DFT results

r2SCAN meta-GGA gives the copper–aluminum complex (Cu_i–Al_Hf) in monoclinic hafnium oxide (defect charge of 0) a Bader charge of O (mean over 2 atoms 1.7 Å from the defect's centre) of -1.40 e, a Bader charge of O (one atom 2.0 Å from the defect's centre) of -1.33 e, a Bader charge of O (one atom 2.6 Å from the defect's centre, the lower in value of 2 sorts there) of -1.44 e, a Bader charge of O (one atom 2.6 Å from the defect's centre, the higher in value of 2 sorts there) of -1.31 e, a Bader charge of O (mean over 2 atoms 2.8 Å from the defect's centre) of -1.44 e and a Bader charge of O (one atom 3.0 Å from the defect's centre) of -1.31 e.